Computed values

With PBE0-D3(BJ)//ωB97X-D3(BJ), we obtain for the reaction GeH(GeH3)(g) + e⁻ → GeH(g) + GeH3⁻(g) (remark: not checked against measurements) a thermodynamic threshold energy at 0 K of 0.76 eV.